When a sheet of Sn5S6Se4 [C2/m] (1 layer) is calculated with HISS, the ionization potential is 7.1 eV.